Calculated properties

formula  theory  remark  enthalpy of reaction at 298 K [eV]
reaction 2 MoO2F2(g) + 3/2 CH3CH2I(g) → Mo(s) + MoOF4(g) + 3 CO(g) + 3 H2(g) + 3/2 HI(g)  ωB97M(2) with measured sublimation enthalpies  the same calculation in ωB97M-V missed its lab check  3.91
reaction TiCpCl3(g) + 7/6 Si3H8(g) → TiSi2(s) + 3/2 SiCl2(g) + 5/2 C2H2(g) + 14/3 H2(g)  CCSD(T) with measured sublimation enthalpies and rev-vdW-DF2's formation energy of the solid  -  6.55